| Crystal | Symmetry | Theory | Result |
|---|---|---|---|
| In5Zn | Cmmm, No. 65 | r²SCAN | D_calc 7.238 g/cc; mean distance to the closest neighbouring atom 3.055 Å; unit-cell parameter a 5.036 Å; lattice constant b 13.27 Å; unit-cell edge length c 4.391 Å; average Zn-site bond length (12 nearest neighbors) 3.228 Å |
| AgCoSn4 | P4/mmm, No. 123 | r²SCAN | D_calc 7.952 g/cc; mean distance to the closest neighbouring atom 2.733 Å; unit-cell parameter a 4.465 Å; unit-cell edge length c 6.721 Å; average Ag-site bond length (8 nearest neighbors) 2.894 Å |
| Be4GaIr | F-43m, No. 216 | r²SCAN | D_calc 8.641 g/cc; mean distance to the closest neighbouring atom 2.285 Å; unit-cell parameter a 6.118 Å; average Ga-site bond length (16 nearest neighbors) 2.565 Å |
| BeZnS2 | Pmn21 | r²SCAN | D_calc 3.413 g/cc; mean distance to the closest neighbouring atom 2.155 Å; unit-cell parameter a 3.614 Å; lattice constant b 7.277 Å; unit-cell edge length c 5.126 Å; average Be-site bond length (4 nearest neighbors) 2.137 Å |